{"compound": "MnP-type PdGe", "space_group": "Pnma", "system": "(001) surface, 12.7 Å film", "method": "GGA-PBE", "work function [eV]": 4.46}
{"compound": "hcp Ru", "space_group": "P63/mmc", "system": "(10-10) surface, 4.6 Å film", "method": "LDA", "work function [eV]": 5.20, "measured": "work function 4.6 eV (single crystal, (10-10) face, recommended from several methods)"}
{"compound": "NiCuAl2", "space_group": "P4/mmm", "system": "(110) surface, 10.2 Å film", "method": "GGA-PBEsol", "work function [eV]": 4.69}
{"compound": "(001) rock-salt InN surface", "system": "film thickness 13.9 Å", "method": "PW91", "work function [eV]": 4.23}
{"compound": "D022 VAl3", "space_group": "I4/mmm", "system": "(100) surface, 3.8 Å film", "method": "GGA-PBE", "work function [eV]": 4.38}
{"compound": "(001) rock-salt ZrN surface", "space_group": "Fm-3m", "system": "film thickness 11.4 Å", "method": "GGA-PBEsol", "remark": "doubtful", "work function [eV]": 2.36, "measured": "ZrN (Fm-3m): work function 3.9 eV"}
{"compound": "W2Mo", "space_group": "Cmme", "system": "(110) surface, 3.8 Å film", "method": "r²SCAN", "work function [eV]": 4.16}
{"compound": "FeB-type TiSi", "space_group": "Pnma", "system": "(010) surface, 5.4 Å film", "method": "RPBE", "work function [eV]": 3.97}
{"compound": "titanium molybdenum nitride (TiMoN2)", "space_group": "P-6m2", "system": "(11-20) surface, film thickness 4.3 Å", "method": "GGA-PBE", "work function [eV]": 3.86}
{"compound": "La2PI2", "space_group": "P-3m1", "system": "atomically thin sheet, 1-layer", "method": "PBE+D3", "work function [eV]": 4.30}
{"compound": "(100) C11b Cr2Al surface", "space_group": "I4/mmm", "system": "film thickness 4.4 Å", "method": "GGA-PBEsol", "remark": "doubtful", "work function [eV]": 4.08}
{"compound": "(11-20) L11 CoPt surface", "system": "film thickness 4.1 Å", "method": "GGA-PBE", "work function [eV]": 4.97}
{"compound": "(110) L10 NiPt surface", "system": "film thickness 7.7 Å", "method": "GGA-PBE", "work function [eV]": 5.25}
{"compound": "WMoN2", "space_group": "P-6m2", "system": "(11-20) surface, 5.7 Å film", "method": "GGA-PBEsol", "work function [eV]": 4.48}
{"compound": "(100) Co5Ge2Si3 surface", "space_group": "C2/m", "system": "film thickness 17.9 Å", "method": "GGA-PBEsol", "work function [eV]": 4.77}
{"compound": "AuCuCd2Pb2 intermetallic", "space_group": "F222", "system": "(110) surface, film thickness 4.8 Å", "method": "GGA-PBE", "work function [eV]": 4.14}
{"compound": "CoAl", "space_group": "R-3m", "system": "(10-10) surface, 4.6 Å film", "method": "GGA-PBE", "work function [eV]": 4.05}
{"compound": "C49 TiSi2", "space_group": "Cmcm", "system": "(110) surface, 10.3 Å film", "method": "PW91", "work function [eV]": 3.40, "measured": "TiSi2 (Fddd): work function 4 eV (approximate mid-value of reported values)"}
{"compound": "Zr", "system": "(0001) thin film, roughly 8 Å in thickness, outermost Zr sites occupied by Fe", "method": "GGA-PBE", "work function [eV]": 4.24}
{"compound": "(110) rock-salt SnSb surface", "space_group": "Fm-3m", "system": "film thickness 17.2 Å", "method": "GGA-PBE", "work function [eV]": 4.43}
{"compound": "Ni2MnIn", "space_group": "Fm-3m", "system": "(110) surface, 8.6 Å film", "method": "GGA-PBE", "work function [eV]": 4.46}
{"compound": "(100) MnP-type CoP surface", "system": "film thickness 12.5 Å", "method": "LDA", "work function [eV]": 5.34}
{"compound": "(110) B2 ScAl surface", "system": "film thickness 11.8 Å", "method": "WC", "work function [eV]": 3.81}
{"compound": "chromium nickel telluride (CrNiTe2)", "system": "(11-20) thin film, thickness: approx. 8 Å", "method": "r²SCAN", "remark": "doubtful", "work function [eV]": 4.68}
{"compound": "molybdenum selenide (MoSe2)", "system": "tantalum dopant on a molybdenum site in a sheet, biaxially strained in plane by +0.5%, doped at 1 in 12", "method": "GGA-PBEsol", "work function [eV]": 5.43}
{"compound": "CaBeTiPb2 intermetallic", "space_group": "P4/nmm", "system": "(100) surface, film thickness 9.0 Å", "method": "GGA-PBE", "work function [eV]": 3.45}
{"compound": "(110) HfTiGe2Si2 surface", "space_group": "F222", "system": "film thickness 4.4 Å", "method": "r²SCAN", "work function [eV]": 4.64}
{"compound": "CaPtGa intermetallic", "space_group": "Pnma", "system": "(010) surface, film thickness 6.6 Å", "method": "GGA-PBEsol", "work function [eV]": 3.38}
{"compound": "TaMo", "space_group": "Cmmm", "system": "(100) surface, 6.4 Å film", "method": "GGA-PBEsol", "work function [eV]": 4.01}
{"compound": "ZnGeSb2", "space_group": "P-4m2", "system": "atomically thin sheet, 3-layer", "method": "rev-vdW-DF2", "work function [eV]": 4.58}
{"compound": "titanium germanide (TiGe2)", "system": "(010) thin film, thickness: approx. 11 Å", "method": "LDA", "work function [eV]": 4.81}
{"compound": "(100) anti-rutile Ti2N surface", "system": "film thickness 9.9 Å", "method": "GGA-PBE", "work function [eV]": 3.29}